Simulation summary

SrMgSbCl (space group P6_3mc, No. 186)
functional: r²SCAN+rVV10
total magnetic moment per atom: 0.00 Bohr magnetons per atom

RbW2O6 (space group Fd-3m, No. 227), (2 1 0)-oriented surface
functional: DFT-r2SCAN
surface formation energy: 0.60 J m-2

Hf3(BO3)4 (space group I-43d)
functional: DFT-HSE06
calculated energy gap: 6.65 eV

NaLaTe2 (space group R-3m, No. 166)
functional: DFT-HSE06
calculated minimum vertical gap between the valence and conduction bands: 2.81 eV
calculated band gap including spin-orbit coupling: 1.76 eV

Lu2YC (space group Immm, No. 71)
functional: r²SCAN+D4
total magnetic moment per atom: 0.00 Bohr magnetons per atom

KBa7Bi2SbTe3 (space group P1)
functional: r²SCAN+rVV10
bulk modulus K: 28 GPa

BaMg4Te4S (space group P2_13, No. 198)
functional: DFT-HSE06
calculated minimum vertical gap between the valence and conduction bands: 3.25 eV

La2Ru (space group I4/mmm)
functional: r²SCAN+rVV10
density ρ: 7.19 g/cc
formation energy with respect to competing phases: 146 meV/atom
cohesive energy: 5.20 eV/atom
electronic DOS g(E_F): 0.71 per eV per atom

KVO3·H2O (space group P2_12_12_1, No. 19)
functional: DFT-HSE06
calculated energy gap: 4.72 eV

Ca2PbF6 (space group P-6, No. 174)
functional: r²SCAN+rVV10
surface energy weighted by Wulff facet area fractions: 0.71 J m-2
Wulff area fraction of the main facet family: 44 %
equilibrium morphology flatness: 1
elongation of the Wulff shape: 1.04
sphericity of the Wulff shape: 0.95
ΔE_f (5 nm particle): -3.623 eV/atom

CoSiN2 (space group I-42d, No. 122)
functional: r²SCAN+rVV10
total magnetic moment per atom: 0.00 Bohr magnetons per atom

ZnO (space group F-43m)
functional: r²SCAN+rVV10
remark: or more
closest approach in energy of the next band to the lowest conduction band in the vicinity of the CBM: 5.00 eV
interband spacing to the next-higher band at the electron band edge: 5.00 eV

Nb11VB23H (space group Cm, No. 8), (1 0 -2)-oriented surface
functional: DFT-r2SCAN
surface formation energy: 2.00 J m-2

LaYI4Br2 (space group C2, No. 5), (0 0 1)-oriented surface
functional: DFT-r2SCAN
surface formation energy: 0.02 J m-2

BaThS3 (space group Pnma, No. 62)
functional: DFT-r2SCAN
density ρ: 5.16 g/cc
formation energy with respect to competing phases: 28 meV/atom
cohesive energy: 5.75 eV/atom

CaY4AgAlBi (space group Fmmm, No. 69), neutral Bi vacancy (V_{Bi})
functional: DFT-PBEsol
ΔM_tot per vacancy: 0.00 μ_B

LuBiMg2O6 (space group R3)
functional: DFT-HSE06
calculated energy gap: 3.33 eV

NaTi3Ru3AlTe (space group I-4m2, No. 119)
functional: DFT-PBEsol
volume per atom: 17.4 A^3/atom

LiIn5Se8 (space group F-43m, No. 216), temperature: 300
functional: Boltzmann equation in PET-MAD, on a structure that the potential relaxed and DFT didn't
mean LTC at 300 K (phonon Boltzmann equation, machine-learned force field): 2.14 W/(m·K)
highest principal lattice thermal conductivity at 300 K from the Peierls–Boltzmann equation with a machine-learned force field: 2.14 W/(m·K)
κ_L along the lowest-κ direction at 300 K (MLIP, BTE): 2.14 W/(m·K)
MLIP-based Boltzmann-transport lattice thermal conductivity anisotropy (highest/lowest direction) at 300 K: 1.00
average lattice thermal conductivity without isotope scattering at 300 K from the Boltzmann transport equation with a machine-learned interatomic potential: 2.15 W/(m·K)
mean frequency-normalised phonon linewidth at 300 K from MLIP-based Boltzmann transport: 3.20 %

Co21Cu6Al25Ge2 (space group Pmmm, No. 47)
functional: DFT-r2SCAN
remark: the magnetic order is undecided
total magnetic moment per atom: 0.23 Bohr magnetons per atom

Ba6Mg2MnThMo2O18 (space group Immm)
functional: DFT-r2SCAN
ΔE_f: -2.92 eV/atom

Co3CuGe4 (space group R3, No. 146)
functional: DFT-r2SCAN
remark: the magnetic order is undecided
largest atom-resolved magnetic moment: 0.36 μ_B
magnetic polarization J: 0.11 T
magnitude of the spin polarization at the Fermi level: 9 %
E(lowest non-FM order) − E(FM): 3 meV per magnetic atom

MgHf3N (space group P-3m1)
functional: DFT-r2SCAN
modulus of rigidity: 51 GPa
Young modulus: 133 GPa

BaCdSiTe4 (space group Ama2)
functional: r²SCAN+rVV10
volume per atom: 35.7 A^3/atom